Computed values

Calculations on TiAl (P4/mmm) (L10 structure, in shear on (111) along [11-2], other stresses relaxed) with RPBE (remark: past the first instability in r2SCAN) yield a shear force per unit deformed area at 14% shear strain of 4.55 GPa, a shear force per unit deformed area at 17.5% shear strain of 5.11 GPa, a shear force per unit deformed area at 21% shear strain of 5.35 GPa, a shear force per unit deformed area at 22.8% shear strain of 5.29 GPa and a shear force per unit deformed area at 24.5% shear strain of 5.11 GPa.
With RPBE, we obtain for hafnium diboride (P6/mmm) (AlB₂-type crystal, [11̄00] shear loading on (0001), cell otherwise free to relax) a shear force per unit deformed area at 1.4% shear strain of 3.48 GPa, a shear force per unit deformed area at 3.5% shear strain of 8.63 GPa, a shear force per unit deformed area at 7% shear strain of 16.8 GPa, a shear force per unit deformed area at 10.5% shear strain of 24.1 GPa, a shear force per unit deformed area at 14% shear strain of 30.2 GPa and a shear force per unit deformed area at 17.5% shear strain of 34.8 GPa.
Calculations on a periodically ordered alloy containing 1 Cd_In per 8 In lattice sites in indium phosphide (F4̄3m) (F4̄3m In₇CdP₈ cell, zero net charge, (111)[112̄] shear deformation with all other strains free to relax) with RPBE yield a shear force per unit deformed area at 1.4% shear strain of 0.24 GPa, a shear force per unit deformed area at 3.5% shear strain of 0.61 GPa, a shear force per unit deformed area at 7% shear strain of 1.19 GPa, a shear force per unit deformed area at 10.5% shear strain of 1.74 GPa, a shear force per unit deformed area at 14% shear strain of 2.23 GPa and a shear force per unit deformed area at 17.5% shear strain of 2.67 GPa.
Calculations on nickel monoaluminide (Pm3̄m) ((112)[111̄] shear loading, all other σij = 0) with r²SCAN (remark: past the first instability in r2SCAN) yield a shear force per unit deformed area at 35% shear strain of 17.6 GPa.